Relaxed structures from a DFT study of N on O's site near the interface of amorphous HfO2 on amorphous SiO2

They can include metastable forms and reference structures, such as a clean host or a free molecule. Learned potentials proposed many of the starting structures, and made any amorphous part.

A periodic cell (Hf40NO149Si35, charge +1, net moment 2 μB), relaxed in r2SCAN:
225
Lattice="11 0 0 0 11 0 0 0 24.3671" pbc="T T T"
O 7.064 3.673 0.086
Hf 8.044 7.363 0.099
Si 8.042 2.366 0.182
Hf 3.272 10.76 0.27
O 1.202 3.295 0.535
O 0.839 8.641 0.462
O 7.096 1.225 0.929
Hf 4.351 7.603 0.906
O 9.359 2.811 1.063
Hf 10.63 4.665 1.103
O 6.269 8.029 1.224
Hf 10.818 10.254 1.183
O 1.542 0.3 1.301
O 8.732 5.809 1.385
O 9.067 8.724 1.361
Hf 7.313 10.089 1.469
O 3.975 0.868 1.881
O 3.372 9.267 1.897
O 9.177 0.172 1.98
Hf 2.295 2.204 2.065
O 0.612 5.987 2.244
O 4.314 3.322 2.407
O 3.451 6.711 2.471
Hf 5.732 1.916 2.671
O 0.241 9.144 2.933
O 5.837 10.763 2.89
O 7.46 2.972 2.955
O 0.346 1.841 3.054
Hf 9.32 1.918 3.089
Hf 7.896 4.962 3.087
O 1.97 3.889 3.196
O 9.86 4.171 3.197
Hf 1.686 7.685 3.2
O 7.609 9.187 3.285
Hf 9.388 8.306 3.394
O 5.969 5.444 3.523
Hf 3.709 10.489 3.512
Hf 3.878 4.972 3.562
O 2.602 1.105 3.951
Hf 0.43 5.051 4.25
O 8.336 6.664 4.193
O 8.216 0.601 4.331
O 10.934 7.138 4.409
O 2.749 8.815 4.493
O 5.427 1.671 4.617
O 2.197 6.07 4.63
Hf 6.679 10.143 4.812
Hf 1.106 1.927 5.043
O 9.982 2.293 5.191
O 4.688 10.21 5.219
O 3.932 3.9 5.305
O 9.307 9.081 5.307
O 7.645 4.425 5.366
O 6.163 8.212 5.367
Hf 6.55 6.239 5.479
O 4.514 6.312 5.532
O 0.299 0.147 5.706
O 1.3 3.854 5.683
O 10.207 5.295 5.979
Hf 9.194 0.353 6.074
Hf 4.163 8.37 6.098
Hf 9.854 7.296 6.205
Hf 4.472 2.194 6.299
Hf 9.068 3.639 6.498
Hf 2.787 5.171 6.527
O 2.459 1.63 6.638
O 7.299 10.667 6.67
O 8.026 6.758 6.963
O 8.378 1.851 7.153
O 0.468 8.026 7.154
Hf 0.819 10.067 7.274
O 3.209 7.008 7.425
O 2.769 9.692 7.374
O 4.9 0.563 7.522
O 5.918 2.895 7.567
O 9.791 10.307 7.771
O 3.423 3.706 7.921
O 5.11 8.735 7.881
O 0.043 3.061 7.964
O 1.275 5.513 7.992
O 5.785 5.762 8.128
Hf 6.773 0.999 8.203
O 8.823 4.27 8.422
Hf 1.854 2.258 8.495
O 0.862 0.487 8.704
Hf 7.757 6.012 8.842
Hf 1.755 7.397 8.751
Hf 4.042 10.336 8.923
Hf 5.104 4.011 9.21
Hf 10.826 4.634 9.178
O 9.753 6.516 9.253
Hf 4.936 7.362 9.331
O 3.34 1.272 9.484
O 8.432 1.133 9.639
O 0.492 8.964 9.565
O 6.129 10.439 9.568
O 3.228 8.485 9.671
Hf 10.061 10.862 9.726
O 6.989 7.561 9.837
O 3.758 5.819 9.915
O 5.969 2.204 10.029
O 6.897 4.625 10.173
O 1.378 3.564 10.257
O 1.077 6.314 10.475
Hf 7.963 2.919 10.576
O 9.071 9.26 10.629
Hf 10.466 7.727 10.749
O 9.824 3.747 10.867
O 3.993 3.651 10.987
Hf 7.051 9.364 10.966
O 10.802 0.929 11.158
O 3.904 10.581 11.219
O 5.161 8.325 11.294
Hf 4.182 1.675 11.366
Hf 2.593 5.073 11.426
Hf 0.26 2.655 11.875
N 9.032 6.603 12.103
Si 4.164 9.296 12.157
O 7.34 10.868 12.176
O 2.355 1.912 12.307
O 7.841 2.428 12.435
O 0.087 7.859 12.613
O 5.415 1.555 12.877
O 2.881 8.692 12.944
Si 6.978 1.181 13.04
O 0.996 4.392 12.953
O 3.471 5.891 13
O 7.268 8.211 13.071
O 5.162 9.752 13.391
Si 8.337 7.12 13.643
Si 1.837 1.449 13.811
O 0.314 1.947 13.757
O 1.97 10.872 13.947
O 9.613 4.193 14.227
Si 0.008 7.628 14.211
Si 6.086 8.701 14.178
Si 2.319 9.37 14.328
Si 0.224 4.576 14.412
O 7.66 5.883 14.383
Si 4.301 6.021 14.373
O 5.31 7.318 14.404
O 7.379 0.927 14.582
O 5.078 4.606 14.6
O 9.428 7.852 14.567
O 0.397 6.159 14.68
O 2.789 2.176 14.87
O 0.986 8.678 14.905
Si 8.403 4.683 15.218
O 6.964 9.414 15.333
O 3.413 9.311 15.512
O 3.443 6.257 15.745
O 7.207 3.728 15.765
O 0.693 3.886 15.786
Si 7.624 10.88 15.764
Si 5.587 3.879 15.968
O 9.187 10.933 16.214
O 4.919 2.43 16.269
Si 3.364 1.991 16.369
O 9.195 5.286 16.477
O 0.278 1.458 16.827
O 3.043 0.5 16.871
Si 3.362 9.936 17.009
O 6.848 0.314 17.102
Si 0.872 2.966 17.1
O 5.068 4.808 17.211
Si 4.18 6.178 17.199
Si 9.979 0.681 17.429
O 2.475 2.927 17.351
O 5.267 7.357 17.437
O 4.775 9.871 17.7
O 2.385 9.044 17.927
Si 8.924 5.699 18.01
O 7.585 6.537 18.087
O 9.135 1.839 18.227
Si 6.173 10.38 18.215
O 3.072 6.442 18.348
O 0.138 3.505 18.447
O 10.164 6.59 18.495
O 7.014 9.028 18.529
Si 6.433 7.515 18.554
O 10.34 10.579 18.559
O 8.7 4.366 18.885
Si 2.602 7.86 19.024
Si 9.687 3.113 19.081
O 5.973 0.242 19.543
O 1.206 7.62 19.728
Si 10.665 7.251 19.871
O 5.928 7.098 20.04
Si 9.9 10.218 20.08
O 3.661 8.352 20.165
O 9.864 8.614 20.231
O 8.438 10.79 20.453
Si 7.029 0.528 20.712
O 9.712 2.835 20.691
O 7.222 2.117 20.801
O 10.458 6.17 21.066
Si 4.752 7.549 21.066
O 10.984 10.905 21.078
Si 8.39 2.851 21.637
O 3.979 6.278 21.703
O 7.857 4.323 22.028
O 6.349 0.017 22.074
O 5.436 8.519 22.196
O 1.07 7.501 22.521
Si 0.471 0.322 22.551
O 1.031 1.86 22.569
Si 10.686 6.59 22.615
O 5.231 4.207 22.672
O 2.627 4.11 22.77
Si 3.912 5.137 22.871
O 1.77 10.276 22.919
O 8.575 2.034 23.043
Si 6.117 9.749 23.011
O 9.458 7.469 23.133
Si 6.715 4.614 23.153
Si 1.981 2.809 23.501
O 6.781 6.156 23.547
Si 1.654 8.649 23.457
O 10.822 5.347 23.648
O 10.436 10.972 23.712
O 3.229 8.598 23.828
O 7.495 9.354 23.783
O 3.088 1.808 24.151
O 3.966 5.918 24.283
O 5.227 10.257 24.287

A periodic cell (Hf40NO149Si35, charge +3), relaxed in r2SCAN:
225
Lattice="11 0 0 0 11 0 0 0 24.3671" pbc="T T T"
O 7.007 3.67 0.118
Hf 8.054 7.366 0.07
Si 7.988 2.359 0.184
Hf 3.271 10.704 0.22
O 0.801 8.609 0.437
O 1.206 3.265 0.572
O 7.05 1.219 0.948
Hf 4.369 7.595 0.862
O 9.308 2.818 1.064
Hf 10.621 4.632 1.085
Hf 10.772 10.208 1.176
O 1.546 0.216 1.286
O 8.762 5.778 1.327
O 6.281 8.034 1.256
O 9.055 8.701 1.385
Hf 7.272 10.062 1.478
O 3.952 0.839 1.863
O 3.368 9.227 1.872
O 9.133 0.159 1.977
Hf 2.227 2.057 2.027
O 0.638 5.879 2.303
O 3.475 6.691 2.44
O 4.127 3.341 2.51
Hf 5.644 1.926 2.643
O 0.266 1.638 2.923
O 7.384 2.974 2.939
O 0.252 9.089 2.922
O 5.819 10.78 2.894
Hf 7.91 4.942 2.986
Hf 9.242 1.904 3.078
O 9.809 4.148 3.212
Hf 1.7 7.629 3.185
O 7.632 9.236 3.33
Hf 9.394 8.313 3.428
O 1.498 3.435 3.48
O 5.996 5.504 3.465
Hf 3.696 10.429 3.495
Hf 4.039 5.083 3.619
O 2.555 1.005 3.929
O 8.331 6.651 4.098
Hf 0.352 5.041 4.32
O 8.225 0.629 4.362
O 2.23 5.956 4.545
O 10.957 7.133 4.474
O 2.782 8.739 4.482
O 5.435 1.686 4.602
Hf 6.667 10.209 4.821
Hf 1.155 1.973 5.031
O 10.039 2.336 5.156
O 4.67 10.237 5.218
O 3.905 3.894 5.296
O 7.612 4.437 5.357
Hf 6.644 6.316 5.406
O 6.18 8.27 5.363
O 9.356 9.066 5.354
O 4.58 6.302 5.521
O 0.343 0.151 5.682
O 1.314 3.925 5.81
O 10.185 5.307 6.029
Hf 9.262 0.33 6.072
Hf 4.199 8.406 6.124
Hf 4.511 2.213 6.289
Hf 9.93 7.339 6.298
Hf 9.026 3.639 6.476
O 2.49 1.681 6.621
Hf 2.835 5.206 6.56
O 7.354 10.658 6.682
O 8.018 6.777 6.939
O 8.451 1.833 7.149
O 0.545 8.053 7.224
Hf 0.917 10.089 7.248
O 2.871 9.781 7.325
O 3.19 7.065 7.394
O 4.969 0.596 7.504
O 5.994 2.903 7.551
O 9.878 10.322 7.779
O 3.479 3.743 7.926
O 5.159 8.729 7.913
O 0.074 3.065 7.952
O 1.311 5.525 8.034
Hf 6.848 0.99 8.199
O 5.719 5.778 8.247
O 8.84 4.304 8.388
Hf 1.897 2.294 8.504
O 0.96 0.492 8.704
Hf 7.708 6.006 8.816
Hf 1.853 7.374 8.885
Hf 4.098 10.408 8.922
O 9.722 6.577 9.144
Hf 5.18 3.943 9.182
Hf 10.83 4.644 9.16
Hf 4.952 7.419 9.394
O 3.414 1.355 9.481
O 8.492 1.147 9.643
O 0.54 8.95 9.642
O 6.186 10.452 9.556
O 3.268 8.626 9.664
Hf 10.143 10.903 9.726
O 3.491 6.079 9.94
O 7.038 7.554 9.883
O 6.019 2.195 10.038
O 6.944 4.603 10.166
O 1.385 3.591 10.262
O 0.942 6.306 10.54
Hf 7.998 2.905 10.616
Hf 10.364 7.713 10.618
O 9.103 9.332 10.624
O 4.037 3.758 10.929
O 9.834 3.785 10.853
Hf 7.087 9.403 10.981
O 10.87 0.992 11.147
O 3.974 10.669 11.231
O 5.195 8.383 11.311
Hf 4.2 1.757 11.396
Hf 2.574 5.106 11.455
Hf 0.265 2.719 11.902
Si 4.187 9.362 12.154
O 7.317 10.89 12.206
O 2.386 2.03 12.324
N 9.475 6.907 12.427
O 7.893 2.426 12.475
O 10.719 7.485 12.761
O 5.439 1.631 12.892
O 2.858 8.74 12.859
O 0.992 4.452 13.018
O 3.476 5.914 13.014
Si 6.988 1.208 13.084
O 7.296 8.231 13.123
O 5.142 9.769 13.431
Si 1.873 1.516 13.823
O 0.338 1.977 13.767
Si 8.366 7.19 13.765
O 2.048 10.936 13.894
Si 6.078 8.718 14.211
O 9.641 4.186 14.265
O 7.691 5.866 14.322
Si 2.321 9.417 14.253
Si 4.307 6.026 14.396
O 5.316 7.326 14.421
Si 0.24 4.548 14.498
Si 10.926 7.573 14.498
O 7.364 0.939 14.623
O 5.08 4.609 14.609
O 0.913 8.769 14.709
O 9.38 7.869 14.843
O 2.806 2.237 14.891
O 0.436 6.138 14.874
Si 8.4 4.68 15.22
O 6.956 9.432 15.362
O 3.336 9.254 15.481
O 7.205 3.734 15.762
O 3.438 6.255 15.758
Si 7.635 10.89 15.802
O 0.7 3.839 15.855
Si 5.584 3.875 15.98
O 9.209 10.939 16.206
O 4.94 2.414 16.278
Si 3.384 1.986 16.385
O 9.174 5.313 16.474
O 3.038 0.475 16.804
O 0.306 1.417 16.884
Si 3.359 9.916 16.971
O 6.901 0.313 17.163
Si 0.898 2.92 17.175
O 5.05 4.793 17.222
Si 4.159 6.162 17.223
O 2.503 2.888 17.404
Si 9.979 0.663 17.455
O 5.243 7.339 17.473
O 4.808 9.867 17.579
O 2.401 9.039 17.92
Si 8.916 5.699 18.018
O 7.567 6.518 18.107
O 9.143 1.83 18.244
Si 6.161 10.361 18.22
O 3.037 6.429 18.358
O 0.163 3.469 18.513
O 10.155 6.606 18.483
Si 6.415 7.491 18.583
O 6.983 9.008 18.564
O 10.293 10.536 18.575
O 8.72 4.36 18.884
Si 2.591 7.859 19.028
Si 9.69 3.099 19.109
O 5.905 0.207 19.552
O 1.183 7.662 19.724
Si 10.651 7.252 19.87
O 5.92 7.065 20.07
Si 9.846 10.195 20.097
O 3.66 8.346 20.164
O 9.824 8.591 20.268
O 8.383 10.773 20.46
Si 6.971 0.515 20.709
O 9.671 2.819 20.718
O 7.169 2.105 20.805
O 10.468 6.14 21.046
Si 4.733 7.528 21.071
O 10.926 10.896 21.093
Si 8.338 2.836 21.642
O 3.939 6.266 21.701
O 6.3 0.004 22.082
O 7.825 4.312 22.057
O 5.418 8.482 22.224
O 1.079 7.464 22.503
Si 0.435 0.315 22.552
O 0.993 1.852 22.588
Si 10.703 6.545 22.594
O 5.202 4.201 22.678
O 2.602 4.09 22.783
Si 3.88 5.127 22.864
O 1.738 10.262 22.915
Si 6.113 9.723 23.004
O 8.512 2.015 23.053
O 9.474 7.42 23.128
Si 6.679 4.612 23.171
Si 1.627 8.627 23.436
Si 1.962 2.791 23.504
O 10.855 5.312 23.644
O 6.748 6.151 23.59
O 10.417 10.97 23.734
O 3.206 8.596 23.809
O 7.499 9.341 23.775
O 3.052 1.767 24.159
O 3.938 5.911 24.276
O 5.232 10.206 24.311

A periodic cell (Hf40NO149Si35, charge +1), relaxed in r2SCAN:
225
Lattice="11 0 0 0 11 0 0 0 24.3671" pbc="T T T"
O 7.015 3.714 0.083
Hf 8.044 7.37 0.122
Si 7.958 2.387 0.185
Hf 3.303 10.792 0.186
O 1.201 3.268 0.547
O 0.783 8.755 0.527
O 6.987 1.279 0.938
Hf 4.34 7.648 0.865
O 9.297 2.817 1.044
Hf 10.614 4.634 1.136
O 1.634 0.296 1.238
O 6.261 8.022 1.216
Hf 10.813 10.421 1.335
O 8.739 5.845 1.448
O 9.036 8.743 1.377
Hf 7.256 10.1 1.457
O 3.986 0.919 1.831
O 3.4 9.292 1.861
O 9.012 0.176 1.952
Hf 2.235 2.127 2.043
O 0.681 5.897 2.259
O 3.47 6.74 2.444
O 4.183 3.408 2.492
Hf 5.666 1.985 2.658
O 0.184 1.45 2.896
O 7.386 3.052 2.947
O 5.822 10.816 2.905
O 0.22 9.175 2.967
Hf 9.254 1.917 3.069
O 9.837 4.159 3.205
Hf 7.921 5.007 3.165
Hf 1.659 7.681 3.17
O 7.556 9.193 3.29
O 1.553 3.502 3.389
Hf 9.35 8.332 3.383
Hf 3.727 10.483 3.468
Hf 4.037 5.125 3.628
O 6.003 5.545 3.596
O 2.566 1.045 3.896
O 8.193 0.646 4.34
Hf 0.424 5.029 4.302
O 8.367 6.709 4.284
O 10.947 7.145 4.366
O 2.773 8.789 4.449
O 5.42 1.722 4.612
O 2.224 6.022 4.567
Hf 6.678 10.172 4.821
Hf 1.148 2.018 4.962
O 10.032 2.364 5.14
O 4.682 10.239 5.206
O 3.934 3.933 5.3
O 9.315 9.149 5.286
O 7.662 4.47 5.407
O 6.166 8.233 5.404
O 4.509 6.344 5.529
O 0.326 0.216 5.692
Hf 6.58 6.281 5.65
O 1.326 3.914 5.811
Hf 9.239 0.382 6.045
O 10.223 5.344 5.999
Hf 4.154 8.418 6.083
Hf 9.889 7.364 6.173
Hf 4.521 2.25 6.3
Hf 9.107 3.666 6.505
Hf 2.815 5.214 6.543
O 2.489 1.674 6.582
O 7.329 10.697 6.671
O 8.1 6.873 7.007
O 8.429 1.881 7.134
O 0.503 8.122 7.084
Hf 0.839 10.168 7.277
O 2.782 9.724 7.381
O 4.929 0.621 7.523
O 3.274 7.054 7.466
O 5.984 2.928 7.573
O 5.145 8.832 7.835
O 9.826 10.416 7.772
O 3.487 3.761 7.92
O 0.084 3.121 8.011
O 1.314 5.614 8.017
O 5.906 5.81 7.998
Hf 6.832 1.007 8.195
Hf 1.908 2.323 8.415
O 8.892 4.341 8.399
O 0.911 0.581 8.728
Hf 1.748 7.546 8.721
Hf 7.871 6.086 8.871
Hf 4.077 10.392 8.918
Hf 5.201 4.033 9.206
Hf 10.861 4.734 9.162
Hf 4.995 7.425 9.234
O 9.839 6.594 9.277
O 3.359 1.338 9.485
O 0.512 9.078 9.516
O 8.46 1.174 9.634
O 6.167 10.478 9.564
O 3.28 8.527 9.655
O 6.993 7.591 9.797
Hf 10.131 10.879 9.756
O 3.967 5.814 9.912
O 5.997 2.235 10.053
O 6.965 4.649 10.131
O 1.475 3.693 10.268
O 9.052 9.272 10.443
O 1.247 6.496 10.5
Hf 8.022 2.924 10.593
O 9.899 3.754 10.818
Hf 10.559 7.821 10.907
Hf 7.115 9.37 10.94
O 4.028 3.669 11.015
O 10.723 1.015 11.245
O 5.196 8.339 11.229
O 3.967 10.62 11.198
Hf 2.745 5.208 11.339
Hf 4.235 1.701 11.359
Hf 0.39 2.738 11.73
Si 4.22 9.305 12.098
N 9.343 6.642 12.174
O 7.386 10.832 12.215
O 2.334 1.797 12.342
O 7.845 2.414 12.434
O 10.845 9.114 12.471
O 10.767 6.636 12.78
O 2.893 8.715 12.813
O 5.442 1.521 12.886
O 3.47 5.889 13.043
O 7.24 8.078 13.001
Si 7.01 1.155 13.054
O 0.802 4.213 13.166
O 5.182 9.687 13.379
Si 8.399 7.037 13.535
Si 10.782 8.091 13.697
Si 1.839 1.312 13.828
O 0.307 1.955 13.92
O 1.746 10.742 14.018
Si 6.134 8.63 14.134
Si 2.268 9.232 14.227
O 7.765 5.79 14.325
Si 4.295 6.005 14.43
Si 0.064 3.548 14.452
O 9.458 3.762 14.459
O 5.327 7.28 14.466
O 9.4 7.894 14.515
O 7.415 0.927 14.605
O 1.061 8.238 14.647
O 5.051 4.579 14.667
O 2.773 2.046 14.891
Si 8.376 4.638 15.299
O 7.024 9.381 15.263
O 3.315 9.234 15.44
Si 7.679 10.826 15.739
O 3.417 6.239 15.788
O 0.61 3.765 15.942
O 7.154 3.787 15.94
Si 5.534 3.853 16.047
O 9.252 10.891 16.187
O 4.921 2.363 16.27
Si 3.381 1.903 16.391
O 9.229 5.345 16.466
O 3.058 0.418 16.887
O 0.332 1.335 16.936
Si 3.377 9.849 16.934
O 6.953 0.221 17.12
Si 0.906 2.838 17.253
O 4.928 4.713 17.294
Si 4.103 6.117 17.264
O 2.515 2.842 17.392
Si 9.972 0.602 17.469
O 5.228 7.247 17.532
O 4.862 9.775 17.453
O 2.427 9 17.91
Si 8.96 5.693 18.016
O 7.579 6.46 18.141
O 9.142 1.803 18.215
Si 6.174 10.288 18.163
O 2.979 6.399 18.393
O 10.176 6.6 18.536
O 0.206 3.363 18.61
Si 6.418 7.422 18.615
O 6.978 8.942 18.569
O 10.263 10.504 18.618
O 8.776 4.334 18.857
Si 2.584 7.85 19.048
Si 9.687 3.046 19.123
O 5.872 0.163 19.472
O 1.182 7.715 19.774
Si 10.659 7.258 19.922
O 5.934 7.028 20.113
O 3.693 8.345 20.139
Si 9.8 10.181 20.143
O 9.802 8.578 20.314
O 8.316 10.736 20.442
Si 6.902 0.476 20.667
O 9.607 2.755 20.719
O 7.103 2.065 20.77
O 10.505 6.15 21.099
Si 4.729 7.518 21.084
O 10.829 10.915 21.161
Si 8.262 2.797 21.628
O 3.892 6.274 21.68
O 7.762 4.287 21.989
O 6.214 10.962 22.026
O 5.392 8.461 22.248
Si 0.391 0.357 22.603
O 0.963 1.891 22.562
O 1.044 7.511 22.609
O 5.171 4.236 22.678
Si 10.682 6.575 22.656
O 2.562 4.137 22.764
Si 3.847 5.157 22.868
O 1.696 10.308 22.91
O 8.437 1.998 23.042
Si 6.107 9.708 23.006
Si 6.665 4.637 23.142
O 9.438 7.445 23.139
Si 1.951 2.813 23.477
O 6.778 6.174 23.535
Si 1.578 8.709 23.515
O 10.801 5.329 23.687
O 7.502 9.352 23.75
O 10.42 0.068 23.832
O 3.175 8.664 23.818
O 3.096 1.806 24.041
O 3.913 5.962 24.262
O 5.259 10.215 24.318

A periodic cell (Hf40NO149Si35, net moment 1 μB), relaxed in r2SCAN:
225
Lattice="11 0 0 0 11 0 0 0 24.3671" pbc="T T T"
O 7.033 3.711 0.067
Si 7.99 2.396 0.178
Hf 8.038 7.373 0.175
Hf 3.307 10.782 0.22
O 1.182 3.281 0.571
O 0.782 8.746 0.573
O 7.021 1.287 0.931
Hf 4.328 7.628 0.899
O 9.303 2.827 1.074
Hf 10.594 4.647 1.171
O 6.242 8.038 1.222
O 1.636 0.28 1.28
O 9.047 8.744 1.42
Hf 10.811 10.412 1.392
Hf 7.273 10.11 1.492
O 8.718 5.887 1.555
O 3.995 0.926 1.864
O 3.455 9.314 1.875
O 9.008 0.175 1.992
Hf 2.227 2.12 2.067
O 0.684 5.886 2.289
O 4.186 3.42 2.519
O 3.46 6.741 2.484
Hf 5.667 1.993 2.689
O 0.167 1.429 2.914
O 5.852 10.819 2.933
O 7.385 3.059 2.994
O 0.212 9.152 3.022
Hf 9.248 1.924 3.108
O 9.835 4.151 3.237
Hf 1.637 7.646 3.237
Hf 7.908 5.015 3.287
O 7.54 9.13 3.313
O 1.536 3.478 3.413
Hf 9.351 8.292 3.442
Hf 3.753 10.492 3.493
Hf 4.053 5.126 3.672
O 6.001 5.553 3.653
O 2.551 1.024 3.914
Hf 0.418 4.999 4.348
O 8.187 0.618 4.361
O 8.377 6.696 4.438
O 10.93 7.103 4.406
O 2.791 8.78 4.474
O 5.362 1.717 4.621
O 2.222 6.007 4.606
Hf 6.702 10.109 4.86
Hf 1.138 1.996 4.996
O 10.015 2.363 5.185
O 4.713 10.21 5.222
O 3.935 3.921 5.321
O 9.29 9.114 5.33
O 7.652 4.452 5.481
O 6.179 8.195 5.526
O 4.503 6.332 5.601
O 0.303 0.181 5.673
O 1.329 3.889 5.828
Hf 6.582 6.238 5.854
O 10.217 5.301 6.048
Hf 9.228 0.377 6.059
Hf 4.145 8.417 6.117
Hf 4.483 2.232 6.338
Hf 9.817 7.29 6.261
O 2.468 1.668 6.604
Hf 9.097 3.666 6.624
Hf 2.821 5.186 6.577
O 7.313 10.694 6.7
O 8.404 1.866 7.144
O 0.524 8.028 7.065
O 8.094 6.783 7.177
Hf 0.814 10.064 7.213
O 2.772 9.733 7.329
O 3.291 7.048 7.539
O 4.901 0.618 7.576
O 5.972 2.926 7.576
O 9.813 10.344 7.746
O 3.474 3.704 7.938
O 5.086 8.916 7.911
O 0.028 3.066 8.021
O 1.325 5.519 7.975
O 5.881 5.772 8.098
Hf 6.806 1.045 8.203
Hf 1.866 2.278 8.484
O 8.831 4.31 8.536
O 0.945 0.481 8.65
Hf 1.686 7.428 8.764
Hf 3.95 10.377 8.939
O 9.957 6.576 9.088
Hf 5.16 4.042 9.239
Hf 10.899 4.669 9.218
Hf 7.913 6.116 9.218
Hf 4.878 7.399 9.259
O 3.323 1.308 9.533
O 6.879 7.795 9.482
O 0.469 8.978 9.506
O 8.475 1.186 9.604
O 6.169 10.36 9.556
O 3.185 8.522 9.674
Hf 10.136 10.906 9.695
O 6.004 2.178 10.031
O 3.864 5.791 9.95
O 1.433 3.573 10.283
O 6.895 4.63 10.256
O 1.131 6.253 10.419
Hf 8.034 2.924 10.581
O 9.213 9.418 10.684
Hf 10.413 7.71 10.8
O 9.869 3.788 10.921
O 4.045 3.654 11.026
O 10.895 0.995 11.103
Hf 7.267 8.967 11.099
O 4.012 10.575 11.231
O 5.174 8.255 11.29
Hf 4.22 1.681 11.4
Hf 2.643 5.094 11.442
N 8.554 6.914 11.391
Hf 0.305 2.687 11.91
O 7.166 10.746 11.98
Si 4.245 9.274 12.177
O 2.402 1.908 12.337
O 7.931 2.253 12.385
O 0.384 7.55 12.476
Si 7 1.032 12.948
O 5.466 1.535 12.907
O 2.896 8.714 12.893
O 1.064 4.375 13.03
O 3.485 5.912 13.044
Si 8.302 6.932 13.058
O 7.206 8.192 13.084
O 5.163 9.665 13.496
Si 1.873 1.44 13.831
O 0.347 1.926 13.775
O 7.692 5.666 13.865
Si 0.037 7.477 14.034
O 2.017 10.871 13.977
O 9.419 7.573 14.066
O 9.698 4.157 14.335
Si 6.119 8.612 14.255
Si 2.252 9.326 14.266
Si 4.306 5.981 14.424
O 7.498 0.693 14.453
Si 0.295 4.554 14.498
O 5.374 7.22 14.511
O 5.034 4.539 14.614
O 0.842 8.691 14.72
O 0.473 6.132 14.79
O 2.819 2.178 14.892
Si 8.371 4.776 15.058
O 7.032 9.285 15.405
O 3.275 9.171 15.508
O 7.236 3.777 15.687
Si 7.694 10.765 15.739
O 3.476 6.215 15.817
O 0.741 3.851 15.882
Si 5.623 3.842 15.96
O 9.242 10.829 16.243
O 4.987 2.376 16.267
O 8.913 5.667 16.304
Si 3.43 1.94 16.366
O 3.11 0.435 16.822
O 0.339 1.375 16.84
O 6.875 0.274 17.031
Si 3.356 9.86 16.965
Si 0.944 2.875 17.149
O 5.108 4.739 17.233
Si 4.253 6.135 17.248
Si 10.04 0.596 17.442
O 2.548 2.834 17.396
O 5.405 7.252 17.472
O 4.819 9.761 17.561
Si 8.934 5.736 17.917
O 2.398 9.043 17.974
Si 6.17 10.347 18.136
O 9.172 1.741 18.22
O 3.17 6.46 18.411
O 0.219 3.369 18.516
O 7.696 6.543 18.469
O 10.253 6.49 18.465
O 7.024 9.03 18.545
O 8.768 4.269 18.553
O 10.417 10.533 18.608
Si 6.471 7.511 18.661
Si 9.701 3.057 19.018
Si 2.618 7.859 19.067
O 5.931 0.233 19.45
O 1.221 7.564 19.752
Si 10.675 7.189 19.861
O 5.878 7.161 20.126
Si 9.88 10.168 20.099
O 3.625 8.409 20.23
O 9.863 8.556 20.201
O 8.394 10.74 20.374
Si 6.985 0.479 20.638
O 9.612 2.893 20.638
O 7.167 2.067 20.778
O 10.463 6.154 21.1
Si 4.688 7.577 21.134
O 10.852 10.871 21.198
Si 8.306 2.855 21.605
O 3.89 6.295 21.713
O 7.749 4.324 21.97
O 6.314 10.928 21.989
O 5.373 8.481 22.314
Si 0.391 0.341 22.642
O 0.955 1.882 22.593
O 1 7.531 22.627
O 5.17 4.249 22.685
Si 10.633 6.596 22.657
O 2.557 4.132 22.782
Si 3.841 5.16 22.886
O 8.521 2.067 23.028
Si 6.129 9.732 23.025
O 1.702 10.303 22.957
Si 6.666 4.648 23.145
O 9.389 7.469 23.138
Si 1.936 2.816 23.51
O 6.779 6.175 23.575
Si 1.565 8.701 23.555
O 10.742 5.362 23.716
O 7.505 9.363 23.8
O 10.423 0.056 23.875
O 3.163 8.642 23.856
O 3.074 1.815 24.094
O 3.9 5.943 24.291
O 5.263 10.298 24.291
